Computed values

| Formula | System | Method | Remark | E_seg relative to the same defect in bulk TiSi2 (negative = bound) [eV] |
|---|---|---|---|---|
| diffusion of the Ti vacancy along the coincidence interface of C54 TiSi2(001) with bcc Ta(110) | matched at 6:15 surface cells, rotated by 10.7°, Ta strained by 1.6% and 0.2%, with a the shortest axis and c the longest | PBEsol | the same calculation in r2SCAN missed its lab check; an idealized interface | -2.30 |
| diffusion of the Ti self-interstitial along the coincidence interface of C54 TiSi2(001) with Si-terminated 3C-SiC(111) | 3 surface cells matched to 7, twisted by 10.7°, SiC under 1.6% and 1% strain, shortest axis taken as a and longest as c | RPBE | the same calculation in r2SCAN missed its lab check; an idealized interface; may depend on the cell's width; the defect's lowest form includes an antisite, and might come apart; not relaxed in its magnetic state | -2.12 |